When Cu2NiZrO4 (P2/m) is calculated with r²SCAN, the mean electron mass is 0.92 m_e.

We ran GGA-PBEsol on BaNiZnBr6 (P312) and found that its mean electron mass is 2.64 m_e.

When BeCuAgSiS4 (I-4) is calculated with PBEsol+D3, the mean electron mass is 0.25 m_e.

When Cs2CaCd2S4 (C2/m) is calculated with GGA-PBEsol, the mean electron mass is 0.27 m_e.